Simulation summary

| crystal | system | method | remark | log10 of the Ru(0001)/SiOCH uptake rate ratio at 150 °C | log10 of the Ru(0001)/SiOCH uptake rate ratio at 250 °C | log10 of the Ru(0001)/SiOCH uptake rate ratio at 350 °C |
|---|---|---|---|---|---|---|
| bare Ru(0001) versus methylated amorphous SiO2 (a model of SiOCH), with 2.8 Si-CH3 and 1.4 OH per nm² | initial uptake of RuO4 after the inhibitor (dimethylamino)trimethylsilane (100 Pa; a full layer wherever it stays), precursor at 10 Pa | transition-state theory on r²SCAN+rVV10 (no better than guessing on published processes) | this method missed its lab check on sticking probabilities; first steps on ideal surfaces, not a film's selectivity; one patch of a glass that a learned potential made; the slab may have a lower form; this approach missed its lab check on selectivity; uptake on Ru(0001) may be too high; uptake on SiOCH is rough | 12.6 | 11.0 | 10.7 |